crystal  symmetry  case  functional  Seebeck coefficient with 10²⁰ electrons per cm³ at 300 K, with scattering in proportion to the density of states [μV/K]  Seebeck coefficient with 10²⁰ holes per cm³ at 300 K, with scattering in proportion to the density of states [μV/K]
LaScPd₂Bi₂ intermetallic  R3m  temperature: 300, bands: hse06, doping: 20  Boltzmann transport with scattering in proportion to the density of states (r²SCAN's bands fitted to HSE06's, with spin-orbit coupling)  -180  34